At the DFT (PBEsol) level, the band of the bend of SiH bonded to three Si (6 modes per cell) at the reacting site after the step Si-H* + Mo(NtBu)2(NMe2)2 → Si-Mo(NtBu)2(NMe2)* + HNMe2 on Si(100)-(2×1), with one H on each dimer atom (1.2 nm² cell) (remark: not checked against measurements; the product may have lower forms; rough, from few k-points) shows an infrared band strength per cell, summed over the two in-plane axes of 1700 km/mol.
At the rev-vdW-DF2 level, the band of the antisymmetric deformation of CH3 bonded to C (2 modes per cell) at the reacting site after the step O-H* + Ru(EtCp)(dmpd) → O-Ru(EtCp)* + Hdmpd (dmpd = 2,4-dimethylpentadienyl) on (-111) facet of monoclinic HfO2 hydroxylated to 2.3 terminal and 2.3 bridging OH sites per nm² (computational cell 1.3 nm² in area) (remark: not checked against measurements; the product may have lower forms) shows an absolute IR intensity A per cell (E-field perpendicular to the surface) of 3.9 km/mol.
At the DFT (PBEsol) level, the band of the antisymmetric C-H stretch of CH3 bonded to Si (4 modes per cell) at the reacting site before the step O-H* + O-SiMe2(NMe2)* → (O)2SiMe2* + HNMe2 (earlier: SiMe2(NMe2)2 binds at O-H and loses NMe2 as HNMe2) on hydroxylated α-Al2O3(0001), with 15.3 bridging OH per nm² (1.4 nm² cell) (remark: not checked against measurements; rough, from few k-points) shows an infrared band strength per cell, summed over the two in-plane axes of 27 km/mol.
According to DFT (PBEsol), the band of the Si-O stretch of O bonded to Ir and Si (mixed with the rock of CH2 bonded to two C; 2 modes per cell) at the reacting site after the step O-H* + Ir(EtCp)(cod) → O-Ir(cod)* + EtCpH (cod = 1,5-cyclooctadiene) on α-cristobalite SiO2(101) with a single-silanol density of 4.9 nm⁻² (computational cell 1.6 nm² in area) (remark: not checked against measurements; another conformer than in r2SCAN+rVV10; the product may have lower forms) has an absolute IR intensity A per cell (E-field perpendicular to the surface) of 200 km/mol.